First-principles data

Q: What does r²SCAN+rVV10 give for CsGe2Nb8Te8 (P422)?
A: The calculated E$_{gap}$ is 0.00 eV.